DFT results

[LAK ΔSCF on r2SCAN geometries] amorphous indium gallium oxide with an atomic In:Ga ratio of 2:1, In atom (neighbours O at 2.10, 2.14, 2.17, 2.19, 2.22 and 2.46 Å; nearest metal In at 3.15 Å; 2.83 Å from the defect) at interstitial H (charge +1; as a hydroxyl; nearest metals Ga at 2.5 Å, Ga at 2.6 Å, In at 2.7 Å, In at 2.8 Å and In at 2.9 Å) (remark: not checked against measurements; a learned potential made the glass; without the cell's charged background, about 0.2 eV higher per unit of positive charge): In 3d core-level shift (CLS) from the mean In binding energy in the pristine film = 0.35 eV